Computed values

Q: What does optB88-vdW//rev-vdW-DF2 give for the reaction Ni(CH2CHCH2)(Cp)* → Ni(cyclo[CCHCHCHCH])(CH2CHCH2)* + H* on Ni/Si-terminated NiSi(111) precovered with 3.5 CH3 per nm² (1.16 nm² cell) (remark: the same calculation in rev-vdW-DF2 missed its lab check on clean surfaces' barriers; the barrier may be far too high, as the path may not begin at the reactant's lowest pose; the layer rearranges into a higher form than its reference, and a lower one may exist)?
A: The transition-state energy relative to the gas-phase reactant is -0.06 eV.

Q: What does r²SCAN+rVV10//rev-vdW-DF2 give for the MoO2Br2* → MoO2Br* + Br* step on Si-terminated t-MoSi2(112) at a CH3 precoverage of 6.5 nm⁻² (1.24 nm² cell) (remark: the same calculation in rev-vdW-DF2 missed its lab check on clean surfaces' barriers; the layer has a lower arrangement that the search missed; the saddle has no imaginary mode on a rigid slab; the surface itself rearranges; the layer rearranges into a higher form than its reference, and a lower one may exist; may include a further rebuilding of the surface)?
A: The transition-state energy relative to the gas-phase reactant is -1.39 eV and the TS energy shift, covered minus clean surface, gas-referenced is 2.02 eV.

Task: estimate the rev-vdW-DF2 result for the reaction Ru(CH2CHCHCH2)(CO)3* → Ru(CO)3* + CH2CHCHCH2* on Ru(0001) precovered with 1.9 CH2CHCHCH2 per nm² (1.59 nm² cell) (remark: this method missed its lab check on clean surfaces' barriers).
Answer: transition-state energy relative to the gas-phase reactant -2.99 eV and TS energy shift, covered minus clean surface, gas-referenced 0.92 eV

Q: What does r²SCAN+rVV10//rev-vdW-DF2 give for HCOOH* → HCO* + OH* on CH2CHCH2-precovered Mo(321) (2.7 CH2CHCH2/nm²) (1.11 nm² cell) (remark: the same calculation in rev-vdW-DF2 missed its lab check on clean surfaces' barriers; any barrier to entering the layer is left out)?
A: The transition-state energy relative to the gas-phase reactant is -1.59 eV.

Q: What does RPBE//rev-vdW-DF2 give for the elementary step SiH3N(C(CH3)(NCH3))(CH3)* → SiH3* + Me-amd* on CoSi2(110) with mixed Co/Si termination (Me-amd: N,N'-dimethylacetamidinate) (remark: it probably has a faster way to split; DFT didn't follow the whole path)?
A: The transition-state energy relative to the gas-phase reactant is 0.66 eV.

Task: estimate the rev-vdW-DF2 result for HCOOH* dissociation to HCOO* + H* on PF3/Rh(111) with 3.0 PF3 species/nm² (1.01 nm² cell) (remark: this method missed its lab check on clean surfaces' barriers; any barrier to entering the layer is left out).
Answer: transition-state energy relative to the gas-phase reactant -0.37 eV

Q: What does rev-vdW-DF2 give for the reaction TiCpCl3* → TiCpCl2* + Cl* on Si-terminated C54-TiSi2(111) precovered with 5.1 I per nm² (1.36 nm² cell) (remark: this method missed its lab check on clean surfaces' barriers; any barrier to entering the layer is left out)?
A: The transition-state energy relative to the gas-phase reactant is -0.01 eV.

Q: What does optB88-vdW//rev-vdW-DF2 give for CH3OH* dissociation into CH3* and OH* on Cl-precovered Ir(111) (7.8 Cl/nm²) (1.03 nm² cell) (remark: the same calculation in rev-vdW-DF2 missed its lab check on clean surfaces' barriers; the search may have missed a lower arrangement of the layer; a lower path, on which other bonds change too, may exist)?
A: The transition-state energy relative to the gas-phase reactant is 1.96 eV and the TS energy shift, covered minus clean surface, gas-referenced is 0.55 eV.

Q: What does rev-vdW-DF2 give for the reaction RhCl3* → RhCl2* + Cl* on Si-terminated MnP-type RhSi(011) (axes b < a < c) precovered with 7.6 Cl per nm² (1.58 nm² cell) (remark: this method missed its lab check on clean surfaces' barriers; the layer rearranges into a higher form than its reference, and a lower one may exist; any barrier to entering the layer is left out)?
A: The transition-state energy relative to the gas-phase reactant is -2.51 eV.

Q: What does optB88-vdW//rev-vdW-DF2 give for the splitting of surface-bound SiH3CH3 into adsorbed SiH2CH3 and one hydrogen adatom on the silicon-terminated (10-12) face of TaSi2 precovered with 9.2 chlorine atoms per square nanometer (1.53 nm² cell) (remark: the same calculation in rev-vdW-DF2 missed its lab check on clean surfaces' barriers; the layer has a lower arrangement that the search missed; the surface itself rearranges; the layer rearranges into a higher form than its reference, and a lower one may exist; may include a further rebuilding of the surface; the layer is metastable)?
A: The transition-state energy relative to the gas-phase reactant is 0.73 eV and the TS energy shift, covered minus clean surface, gas-referenced is 1.32 eV.

Task: estimate the RPBE//rev-vdW-DF2 result for the reaction Al(CH3)3* → Al(CH3)2* + CH3* on Al-terminated γ-TiAl(110) precovered with 6.6 I per nm² (1.37 nm² cell) (remark: the saddle has no imaginary mode on a rigid slab; the surface itself rearranges; the layer rearranges into a higher form than its reference, and a lower one may exist; may include a further rebuilding of the surface; getting through the layer probably has a higher barrier).
Answer: transition-state energy relative to the gas-phase reactant 3.20 eV

Task: estimate the RPBE//rev-vdW-DF2 result for SiH3Cl* scission to SiH2Cl* + H* over Ni-terminated δ-phase Ni2Si (100) (lattice axes b < a < c) carrying 2.9 preadsorbed PF3 per nm² (1.05 nm² cell).
Answer: transition-state energy relative to the gas-phase reactant -0.84 eV and TS energy shift, covered minus clean surface, gas-referenced 0.18 eV

Task: estimate the RPBE//rev-vdW-DF2 result for the reaction Ru(C6H6)(chd)* → Ru(cyclo[CCHCHCHCHCH])(chd)* + H* on Al/Ru-terminated RuAl(110) (chd: 1,3-cyclohexadiene).
Answer: transition-state energy relative to the gas-phase reactant 0.82 eV

Q: What does optB88-vdW//rev-vdW-DF2 give for the reaction Sc(Me-amd)Cp2* → Sc(Me-amd)(Cp)* + (Cp)* on Al/Sc-terminated Al3Sc(111) precovered with 3.4 C2H5 per nm² (2.03 nm² cell, Me-amd: N,N'-dimethylacetamidinate) (remark: the same calculation in rev-vdW-DF2 missed its lab check on clean surfaces' barriers; any barrier to entering the layer is left out)?
A: The transition-state energy relative to the gas-phase reactant is 0.04 eV.

Q: What does r²SCAN+rVV10//rev-vdW-DF2 give for SiCl2I2* → SiClI2* + Cl* on the Sc/Si-terminated ScSi(010) surface (lattice constants c < a < b) (remark: the same calculation in rev-vdW-DF2 missed its lab check; a lower path, on which other bonds change too, may exist; it probably has a faster way to split; only an estimate, as no saddle converged; a reactant or product has no intact minimum)?
A: The transition-state energy relative to the gas-phase reactant is -0.63 eV.

Q: What does r²SCAN+rVV10//rev-vdW-DF2 give for the elementary step Ni(CH2CHCH2)2* → Ni(CH2CHCH2)* + CH2CHCH2* over the Si termination of NiSi2(111) in the presence of preadsorbed chlorine (7.8 atoms/nm²) (1.15 nm² cell) (remark: the same calculation in rev-vdW-DF2 missed its lab check on clean surfaces' barriers; the surface itself rearranges; the layer rearranges into a higher form than its reference, and a lower one may exist)?
A: The transition-state energy relative to the gas-phase reactant is 0.43 eV.